Simulation summary

| crystal | space group | case | theory | remark | result |
|---|---|---|---|---|---|
| cubic GaP | F4̄3m | cleavage along the (111) plane, interlayer spacing 2.36 Å at the cut, Ga termination on one face and P on the other | r2SCAN | - | rigid separation energy (at a rigid opening of 0.15 Å) 0.094 J/m²; rigid separation energy (at a rigid opening of 0.3 Å) 0.313 J/m²; rigid separation energy (at a rigid opening of 0.45 Å) 0.591 J/m²; rigid separation energy (at a rigid opening of 0.6 Å) 0.896 J/m²; rigid separation energy (at a rigid opening of 0.8 Å) 1.304 J/m²; rigid separation energy (at a rigid opening of 1.05 Å) 1.776 J/m² |
| hexagonal Ru | P6₃/mmc | (0001) cleavage through a layer of substitutional Se on Ru sites, Se areal density 3.95 nm⁻², i.e. 1 per 4 in-plane primitive cells, uncharged cell, interlayer spacing 2.13 Å at the cut | r2SCAN | - | rigid separation energy (at a rigid opening of 0.25 Å) 0.364 J/m²; rigid separation energy (at a rigid opening of 0.45 Å) 0.904 J/m²; rigid separation energy (at a rigid opening of 0.5 Å) 1.048 J/m²; rigid separation energy (at a rigid opening of 0.65 Å) 1.474 J/m²; rigid separation energy (at a rigid opening of 0.9 Å) 2.131 J/m²; rigid separation energy (at a rigid opening of 1.4 Å) 3.126 J/m² |
| orthorhombic PdSi | Pnma | cleavage along the (100) plane, isostructural with MnP, b axis shortest and c longest, split between layers 0.83 Å apart to give two silicon-terminated surfaces | r2SCAN | - | rigid separation energy (at a rigid opening of 1.4 Å) 2.734 J/m²; rigid separation energy (at a rigid opening of 1.9 Å) 3.175 J/m²; rigid separation energy (at a rigid opening of 2.6 Å) 3.461 J/m²; rigid separation energy (at a rigid opening of 3.6 Å) 3.547 J/m²; rigid separation energy (rigidly separated, far apart) 3.584 J/m² |
| ZrO2 | P21/c | cleavage on the (010) plane, baddeleyite structure, axes a < b < c, β = 99°, cut between atomic planes 0.08 Å apart, with O outermost on both sides | r2SCAN | - | rigid separation energy (at a rigid opening of 1.05 Å) 3.541 J/m²; rigid separation energy (at a rigid opening of 1.4 Å) 4.437 J/m²; rigid separation energy (at a rigid opening of 1.9 Å) 5.163 J/m²; rigid separation energy (at a rigid opening of 2.6 Å) 5.591 J/m²; rigid separation energy (at a rigid opening of 3.6 Å) 5.777 J/m²; rigid separation energy (rigidly separated, far apart) 5.831 J/m² |
| hexagonal Zr | P6₃/mmc | cleavage along the (112̄0) plane, interlayer spacing 1.62 Å at the cleavage plane | r2SCAN | r2SCAN probably overstates the clean faces' magnetism | rigid separation energy (at a rigid opening of 1.4 Å) 1.956 J/m²; rigid separation energy (at a rigid opening of 1.9 Å) 2.581 J/m²; rigid separation energy (at a rigid opening of 2.6 Å) 3.147 J/m²; rigid separation energy (at a rigid opening of 3.6 Å) 3.539 J/m²; rigid separation energy (rigidly separated, far apart) 3.742 J/m² |
| rhombohedral LiTaO₃ | R3c | cleavage along the (011̄2) plane, LiNbO₃ prototype, cleavage through the 1.03 Å interlayer gap, complementary Li and O terminations | r2SCAN | may depend on the slab's thickness | rigid separation energy (rigidly separated, far apart) 3.656 J/m² |
| hexagonal SiC | P6₃mc | cleavage along the (101̄0) plane, WZ, layer spacing at cut 1.77 Å, both faces Si–C terminated | r2SCAN | - | rigid separation energy (at a rigid opening of 0.15 Å) 0.275 J/m²; rigid separation energy (at a rigid opening of 0.3 Å) 0.903 J/m²; rigid separation energy (at a rigid opening of 0.45 Å) 1.683 J/m²; rigid separation energy (at a rigid opening of 0.52 Å) 2.064 J/m²; rigid separation energy (at a rigid opening of 0.6 Å) 2.500 J/m²; rigid separation energy (at a rigid opening of 0.8 Å) 3.539 J/m² |
| cubic Cu | Fm3̄m | (100) cleavage through a layer of substitutional Ca on Cu sites, Ca areal density 3.92 nm⁻², i.e. 1 per 4 in-plane primitive cells, uncharged cell, interlayer spacing 1.79 Å at the cut | r2SCAN | - | rigid separation energy (at a rigid opening of 0.25 Å) 0.189 J/m²; rigid separation energy (at a rigid opening of 0.45 Å) 0.499 J/m²; rigid separation energy (at a rigid opening of 0.61 Å) 0.783 J/m²; rigid separation energy (at a rigid opening of 0.65 Å) 0.854 J/m²; rigid separation energy (at a rigid opening of 0.9 Å) 1.285 J/m²; rigid separation energy (at a rigid opening of 1.4 Å) 1.960 J/m² |
| cubic ZrN | Fm3̄m | cleavage along the (210) plane, cleaved between atomic layers 1.03 Å apart, each surface terminated by both Zr and N | r2SCAN | r2SCAN probably overstates the clean faces' magnetism | rigid separation energy (at a rigid opening of 1.05 Å) 3.051 J/m²; rigid separation energy (at a rigid opening of 1.4 Å) 3.812 J/m²; rigid separation energy (at a rigid opening of 1.9 Å) 4.433 J/m²; rigid separation energy (at a rigid opening of 2.6 Å) 4.817 J/m²; rigid separation energy (at a rigid opening of 3.6 Å) 5.047 J/m²; rigid separation energy (rigidly separated, far apart) 5.192 J/m² |
| Si | Fd-3m | cleavage through a sheet of As on Si sites in the (111) plane, 7.8 As per nm² or 1 per primitive cell of the plane, neutral cell, cut between atomic planes 2.36 Å apart | r2SCAN | the guests' form in the crystal is probably only metastable | rigid separation energy (rigidly separated, far apart) 0.640 J/m² |
| cubic BP | F4̄3m | cleavage along the (111) plane, interlayer spacing 1.96 Å at the cut, B termination on one face and P on the other | r2SCAN | - | rigid separation energy (at a rigid opening of 1.05 Å) 3.431 J/m²; rigid separation energy (at a rigid opening of 1.4 Å) 4.379 J/m²; rigid separation energy (at a rigid opening of 1.9 Å) 5.126 J/m²; rigid separation energy (at a rigid opening of 2.6 Å) 5.545 J/m²; rigid separation energy (at a rigid opening of 3.6 Å) 5.655 J/m² |
| cubic CaO | Fm3̄m | cleavage along the (211) plane, cleaved between atomic layers 0.98 Å apart, each surface terminated by both Ca and O | r2SCAN | - | rigid separation energy (at a rigid opening of 0.15 Å) 0.100 J/m²; rigid separation energy (at a rigid opening of 0.3 Å) 0.356 J/m²; rigid separation energy (at a rigid opening of 0.45 Å) 0.714 J/m²; rigid separation energy (at a rigid opening of 0.6 Å) 1.135 J/m²; rigid separation energy (at a rigid opening of 0.8 Å) 1.738 J/m²; rigid separation energy (at a rigid opening of 1.05 Å) 2.490 J/m² |